Calculated properties

[PBEsol] B₂₄AuSi₇ (space group Cm, monoclinic), small pair separation: energy change ΔE on forming the pair from isolated defects = -0.076 eV
[HSE06] Ir₂W₂PO₉ (space group P1, triclinic), small pair separation (remark: doubtful: it includes the strain energy of another functional's geometry): energy change ΔE on forming the pair from isolated defects = -2.250 eV
[r2SCAN+SOC] Nb₁₂Al₁₃Co (space group P2/m, monoclinic), well-separated dopants (remark: doubtful: it includes the strain energy of another functional's geometry): energy change ΔE on forming the pair from isolated defects = 0.214 eV
[HSEsol] Mg₇AgSi₄ (space group Cm, monoclinic), middle pair (remark: doubtful: it includes the strain energy of another functional's geometry): energy change ΔE on forming the pair from isolated defects = 0.649 eV
[HSE06] Pd2Au16In9 (space group I4mm), close pair (remark: doubtful: it includes the strain energy of another functional's geometry): energy change ΔE on forming the pair from isolated defects = -0.041 eV
[r2SCAN] Y₄IrSi₇ (space group P-6m2, hexagonal), middle pair (remark: doubtful: the cell, or its vacuum, may be too small for this result): energy change ΔE on forming the pair from isolated defects = 0.899 eV
[r2SCAN+rVV10] Ti8FeCo7 (space group Fd-3m), far pair (remark: doubtful: it includes the strain energy of another functional's geometry): energy change ΔE on forming the pair from isolated defects = 0.021 eV
[vdW-DF-cx] Sn₃Ge₆Si₁₄P (space group P1, triclinic), middle pair (remark: doubtful: it includes the strain energy of another functional's geometry): energy change ΔE on forming the pair from isolated defects = 0.502 eV
[PBEsol] TaPd₁₁Sn₄ (space group Ama2, orthorhombic), well-separated dopants (remark: doubtful): energy change ΔE on forming the pair from isolated defects = -0.328 eV
[r2SCAN] ZnCo₅Al₃Si₆ (space group C2/m, monoclinic), small pair separation (remark: doubtful): energy change ΔE on forming the pair from isolated defects = 1.073 eV
[LDA] V₉Zn₂Si₁₆ (space group P1, triclinic), small pair separation (remark: doubtful: it includes the strain energy of another functional's geometry): energy change ΔE on forming the pair from isolated defects = 0.157 eV
[PET-OMat-S (machine-learned potential)] W4SiSe7 (space group P-6m2), close pair (remark: doubtful: it includes the strain energy of another functional's geometry): energy change ΔE on forming the pair from isolated defects = -0.699 eV
[OFR2] Ta₆S₁₁Br (space group P3, trigonal), well-separated dopants (remark: doubtful: it includes the strain energy of another functional's geometry): energy change ΔE on forming the pair from isolated defects = -0.278 eV
[HSE06] MgAl₁₁N₈As₄ (space group Cm, monoclinic), small pair separation (remark: doubtful: it includes the strain energy of another functional's geometry): energy change ΔE on forming the pair from isolated defects = 1.016 eV
[r2SCAN+rVV10] Ga₇NiSb₈ (space group P-4m2, tetragonal), well-separated dopants (remark: doubtful): energy change ΔE on forming the pair from isolated defects = 0.135 eV
[MS-PBEl] Ti₇RhAl₄C₄ (space group P-3m1, trigonal), middle pair (remark: doubtful: it includes the strain energy of another functional's geometry): energy change ΔE on forming the pair from isolated defects = -0.385 eV